Simulation summary

crystal	space group	case	theory	remark	calculated electronic band gap [eV]	measured
orthorhombic SnInF₅	Immm, no. 71	-	DFT-PBEsol	doubtful: two programs disagree under PBEsol	1.90	-
orthorhombic CuCoMn₂Y₂Ge₄	C222, no. 21	-	DFT-HSE06	-	0.00	-
trigonal lithium hexafluorozirconate	-	-	B1WC	-	8.81	-
PtSe2	C2/m	-	BEEF-vdW	doubtful: it relaxed to a cell whose proportions differ from the given one's by over 8%	0.46	PtSe2 (1T, P-3m1): band gap = 0.62 eV (film, bilayer, scanning tunneling spectroscopy)
rhombohedral MgGeSe₃	R3̄, no. 148	-	DFT-r2SCAN	-	0.22	-
hexagonal tungsten carbide	P6̄m2, no. 187	-	DFT-HSE06	-	0.00	band gap = 0 eV (a metal, no gap)
orthorhombic platinum digermanide (PtGe₂)	Pnnm, no. 58	(001) biaxial strain, ε = -1%	DFT-HSE06	-	0.00	unstrained PtGe2 (Pnnm): band gap = 0 eV (metallic, no gap)
tetragonal Zn₃CuBa	I4mm, no. 107	at the lattice parameters of BaPtZn₃	r2SCAN+SOC	-	0.00	-
tetragonal In₂SbBi	I4̄2d, no. 122	-	DFT-HSE06	-	0.00	-
monoclinic ZnHgCd₂Se₄	Cm, no. 8	(001) biaxial strain, ε = -0.8%	DFT-HSE06	-	1.10	-
2H-molybdenum ditelluride	-	+1% strain applied along the [0001] axis	DD-r2SCANH	-	1.19	unstrained MoTe2 (2H, P63/mmc): band gap = 1.0 eV (indirect, bulk)
rhombohedral NaSbSSe	R3m, no. 160	at the lattice parameters of NaIrSSe	DFT (LDA)	-	0.42	-
tetragonal silicon disulfide	I4̄2d, no. 122	-	GLLB-SC	-	5.34	-
trigonal MnScRbCl₆	P312, no. 149	-	DFT-HSE06	-	4.68	-
trigonal Ge₃Ga₃Sb₃SeS₂	P31m, no. 157	+2% strain applied along the [112̄0] axis	r2SCAN+rVV10	-	0.65	-
rhombohedral BiInRb₂I₆	R3, no. 146	2 GPa	DFT-HSE06	-	1.26	-